Calculated properties

* (11-20)-oriented Na<sub>2</sub>ClBr surface [R-3m], 4.0 Å thin film: HSE06@PBE calculated smallest direct gap 5.331 eV
* In<sub>3</sub>Ni<sub>2</sub>, (0001) slab, thickness: approx. 10 Å: DFT-LDA work function 4.37 eV
* SrCsBr<sub>2</sub>Cl [Pm]: PET-MAD-S 1.6 (machine-learned potential) volume 40.5 Å³ per atom
* (1 1 0)-oriented CoMnTaSc surface [P4mm], 4.3 Å thin film: GGA-PBEsol (remark: doubtful) calculated band gap 0.00 eV
* (11-20)-oriented InScN<sub>2</sub> surface [R-3m], 4.9 Å thin film: PET-OMat-S (machine-learned potential) surface energy 2.06 J/m²
* BAs [P63/mmc], sheet, 4 layers: DFT-LDA (remark: doubtful) work function 5.23 eV
* ZnO [P42/mnm], (100) surface, 5.5 Å film: HSE06@PBE calculated band gap 3.23 eV [measured: bulk ZnO (hexagonal): band gap 3.3 eV (298 K, direct, approximate)]
* HfZrS2Se2 [P-3m1], neutral S vacancy, 24-atom cell, from the pure elements: PBE+D3(BJ) formation energy 3.99 eV